r2SCAN meta-GGA gives substitutional palladium on the gold site (Pd$_\text{Au}$) in Au$_2$Cu$_{13}$ (space group P$\bar{1}$) (1 of 4 replaced) a density of states within about 0.4 eV of the Fermi level of 0.288 states/eV per atom.

DFT-LDA predicts that a neutral Ba vacancy in Ba2AgAuAs2 (space group P-6m2) (24-atom cell) has a density of states within about 0.4 eV of the Fermi level of 0.420 states/eV per atom.

r2SCAN+SOC gives substitutional gold on the platinum site (Au$_\text{Pt}$) (9-fold site) in BaPt$_3$As (space group C2/c) (1 of 18 replaced) a density of states within about 0.4 eV of the Fermi level of 0.462 states/eV per atom.

r2SCAN meta-GGA gives a neutral vacant nickel site (Va$_\text{Ni}$) (12-fold site) in Sc$_3$Ni$_7$B$_2$ (space group C2/m) (36 atoms per supercell) a density of states within about 0.4 eV of the Fermi level of 0.551 states/eV per atom.

HSE06 hybrid DFT predicts that a neutral silver-on-tin antisite (Ag$_\text{Sn}$) (site 1 of 2) in Pd$_{12}$AgSn$_3$ (space group P4/mmm) (32 atoms per supercell) has a density of states within about 0.4 eV of the Fermi level of 0.517 states/eV per atom.

DFT (PBEsol) predicts that substitutional cadmium on the aluminum site (Cd$_\text{Al}$) in InAl$_2$ (space group P$\bar{3}$m1) (1 of 18 replaced) has a density of states within about 0.4 eV of the Fermi level of 0.408 states/eV per atom.

HSE06 hybrid DFT gives Ti3Nb2Ru6Al (space group Pmm2) (remark: doubtful: the average over energy may be far from the value at the Fermi level itself, and can even change the other way) a density of states within about 0.4 eV of the Fermi level of 0.252 states/eV per atom.

DFT (PBEsol) gives Ru$_4$Pd$_4$SbAs$_3$ (space group P$\bar{4}$3m) a density of states within about 0.4 eV of the Fermi level of 0.553 states/eV per atom, a shear modulus (Hill average) of 64.23 GPa, a Young's modulus (Hill average) of 173.2 GPa, a highest zone-centre vibration of the computed cell of 265.6 cm⁻¹, an energy of mixing from RuPdSb and RuPdAs in the F-43m structure of 11.76 meV/atom and a Poisson's ratio (Hill average) of 0.349.

DFT (PBEsol) gives Ni3Sb (space group Pm-3m) a density of states within about 0.4 eV of the Fermi level of 0.768 states/eV per atom.

optPBE-vdW predicts that PdNi3N (space group Cm) (remark: doubtful: the average over energy may be far from the value at the Fermi level itself, and can even change the other way) has a density of states within about 0.4 eV of the Fermi level of 1.030 states/eV per atom.

AM05 predicts that VIr2Co (space group P4/mmm) has a density of states within about 0.4 eV of the Fermi level of 0.747 states/eV per atom.

DFT-LDA gives titanium monoselenide (space group Cmme) a density of states within about 0.4 eV of the Fermi level of 0.722 states/eV per atom.

r2SCAN+SOC predicts that Rb$_2$AcOsO$_6$ (space group Fm$\bar{3}$m) has a density of states within about 0.4 eV of the Fermi level of 0.429 states/eV per atom.

DFT (PBEsol) gives Bi substituting for Sn (site 3 of 7) in Sn7Ge3Si4 (space group Cm) (1 in 21) a density of states within about 0.4 eV of the Fermi level of 0.249 states/eV per atom.

DFT-LDA gives a neutral vacant gallium site (Va$_\text{Ga}$) (site 2 of 3) in Ga$_3$BN$_2$P$_2$ (space group P3m1) (32 atoms per supercell) a density of states within about 0.4 eV of the Fermi level of 0.151 states/eV per atom.

r2SCAN meta-GGA gives a neutral Mn vacancy in Ta3Mn (space group Pm-3n) (32-atom cell) a density of states within about 0.4 eV of the Fermi level of 0.933 states/eV per atom.

HSE06 hybrid DFT predicts that Cu$_4$Ag$_4$Al (space group Cm) has a density of states within about 0.4 eV of the Fermi level of 0.246 states/eV per atom.

r2SCAN meta-GGA gives substitutional sodium on the zirconium site (Na$_\text{Zr}$) in ZrRu$_3$C (space group Pm$\bar{3}$m) (1 of 8 replaced) a density of states within about 0.4 eV of the Fermi level of 0.360 states/eV per atom.

DFT (PBEsol) gives Mg$_3$Y$_4$Ru$_2$ (space group P2/m) a density of states within about 0.4 eV of the Fermi level of 0.827 states/eV per atom.

DFT (PBEsol) predicts that V substituting for Mo in MoAl5 (space group R-3c) (1 in 8) has a density of states within about 0.4 eV of the Fermi level of 0.251 states/eV per atom.

AM05 predicts that substitutional zinc on the gallium site (Zn$_\text{Ga}$) (next to 6 Ga, 1 Ni and 6 Pd) in Pd$_3$NiGa$_4$ (space group R3) (25% Zn-doped) has a density of states within about 0.4 eV of the Fermi level of 0.423 states/eV per atom.

GFN1-xTB (tight binding) gives a neutral vacant selenium site (Va$_\text{Se}$) (site 2 of 5) in Pt$_4$S$_2$Se$_5$Te (space group P3m1) (36 atoms per supercell) a density of states within about 0.4 eV of the Fermi level of 0.354 states/eV per atom.

r2SCAN meta-GGA predicts that substitutional nitrogen on the boron site (N$_\text{B}$) in LaMn$_2$BSi$_2$ (space group P4/mmm) (1 of 4 replaced) (remark: doubtful: the cells may be in different spin or electronic states, so their differences needn't come from the stated change) has a density of states within about 0.4 eV of the Fermi level of 0.385 states/eV per atom, a spin polarisation near the Fermi level of -23.33 %, a net spin moment of the cell of 22.45 μB and a largest spin moment on one atom of 3.001 μB.

vdW-DF3-opt1 gives LiBa$_2$PtO$_6$ (space group Fm$\bar{3}$m) a density of states within about 0.4 eV of the Fermi level of 0.715 states/eV per atom.

r2SCAN+SOC predicts that substitutional gold on the silver site (Au$_\text{Ag}$) in AgCu$_2$SbSe$_4$ (space group I$\bar{4}$2m) (1 of 4 replaced) has a density of states within about 0.4 eV of the Fermi level of 0.250 states/eV per atom.

rVV10 gives substitutional sulfur on the tellurium site (S$_\text{Te}$) (site 1 of 3) in zirconium tritelluride (space group P2$_1$/m) (1 of 24 replaced) a density of states within about 0.4 eV of the Fermi level of 0.309 states/eV per atom.

r2SCAN meta-GGA predicts that Bi substituting for Si in MnFe2Si (space group Fm-3m) (1 in 8) (remark: doubtful: the cells may be in different spin or electronic states, so their differences needn't come from the stated change) has a density of states within about 0.4 eV of the Fermi level of 0.630 states/eV per atom, a spin polarisation near the Fermi level of 80.51 %, a net spin moment of the cell of 25 μB and a largest spin moment on one atom of 3.010 μB.

DFT (PBEsol) gives W substituting for Zr in Zr3O (space group R-3c) (16.7% W) a density of states within about 0.4 eV of the Fermi level of 0.690 states/eV per atom.

SOGGA gives AuCu$_4$Sn$_3$ (space group Pmm2) a density of states within about 0.4 eV of the Fermi level of 0.408 states/eV per atom.

DFT (PBEsol) gives substitutional copper on the cobalt site (Cu$_\text{Co}$) in CoAlSi (space group F$\bar{4}$3m) (1 of 8 replaced) a density of states within about 0.4 eV of the Fermi level of 0.583 states/eV per atom.

DFT (PBEsol) gives Zr$_5$ScNbRh$_5$ (space group P1) (dopants on nearby sites) a density of states within about 0.4 eV of the Fermi level of 0.715 states/eV per atom and an interaction energy of the pair (negative for attraction) of -0.110 eV.

HSE06 hybrid DFT predicts that a neutral O vacancy (next to 1 Ta and 1 Ti) in Sr4TaTi3O12 (space group Im-3m) (40-atom cell) has a density of states within about 0.4 eV of the Fermi level of 0.178 states/eV per atom.